DFT results

Crystal; System; Functional; Remark; Result
H interstitial near the interfaces of HfO2 on SiO2 on Si(110); 1.7 Å into the amorphous HfO2 from interface 3, the second interface of SiO2 with HfO2, bonded to 1 O at charge +1, bonded to 2 Hf at charge -1; r²SCAN; "one site in one model; one charge is only metastable; the same calculation in HSE06 missed its lab check"; "trap energy ET − EV for the +1/0 transition, referenced to the Si valence band 3.09 eV; trap energy ET − EV for the +1/-1 transition, referenced to the Si valence band 1.11 eV; trap energy ET − EV for the 0/-1 transition, referenced to the Si valence band -0.87 eV"
SiO2 layer on Si(001) (model no. 4); Si dangling bond (backed by three Si, a centre of the Pb family) near the interface, d_int = 1.3 Å (in Si, from interface #1); TASK; "one site in one model; one charge is only metastable; the same calculation in HSE06 failed its lab check"; trap energy ET − EV for the +1/0 transition, referenced to the Si valence band -0.40 eV
an N vacancy near the interface of Si3N4 on Si(111); 3.6 Å into the amorphous Si3N4 from interface 2, at a site bonded to 3 Si; HSE06; "one site in one model; a metastable level; the glass itself may hold the carrier; the carrier is trapped on other atoms nearby; not converged with the cell's size; this method missed its lab check"; "trap energy ET − EV for the +3/+2 transition, referenced to the Si valence band 0.05 eV; E_CBM(Si) − ε(+3/+2) 1.07 eV; trap energy ET − EV for the +3/+2 transition, with respect to the a-Si3N4 valence band 1.38 eV; thermodynamic transition level (+3/+2), energy below the conduction band minimum of amorphous Si3N4 3.06 eV; trap energy ET − EV for the 0/-1 transition, referenced to the Si valence band 1.01 eV; E_CBM(Si) − ε(0/-1) 0.12 eV"